Computed values

trigonal KGaAsH [#156]
functional: DFT (r2SCAN)
calculated energy band gap: 1.5 eV

RbPtOsO6 [Imma]
functional: DFT (r2SCAN)
binding energy per atom relative to free atoms (SOC included): 4.52 eV atom⁻¹

tetragonal Mg2Rh2Ge [#127]
functional: DFT (r2SCAN)
ε′(633 nm): 4.4
imaginary part of the relative permittivity at 633 nm: 14

monoclinic RbTaOBr2Cl2 [#5]
functional: r²SCAN+rVV10
hole effective mass along b: 0.64 mₑ
hole effective mass along the a axis: 2.6 mₑ
hole effective mass mh* normal to the (001) plane: 10 mₑ